## Sc3Ni2Si3 (Cmcm, No. 63)
r2SCAN results
adhesion work on the Cu(111) surface (r2SCAN meta-GGA): 2.10 J m-2
γ_int with Cu(111) (r2SCAN): 0.78 J m-2
wetting ratio with the copper (111) surface calculated using the r²SCAN meta-GGA: 0.668

## Fm-3m Li2O(111) on I-42d CuGaSe2(101)
r2SCAN+rVV10 results
ideal work of separation: 0.385 J m-2
shortest interfacial contact distance: 1.93 angstrom
interfacial dipole energy: -2.18 eV